Computed values

[r²SCAN] cubic germanium (No. 206): density of states within about 0.2 eV of the Fermi level = 0.113 states/eV per atom, energy relative to the lonsdaleite structure = 145.0 meV/atom
[HSE06@PBE] monoclinic ordered MoS0.25Se1.75 (No. 6), (001) biaxial strain, ε∥ = +1.5%, ε⊥ = 0: theoretical band gap = 1.22 eV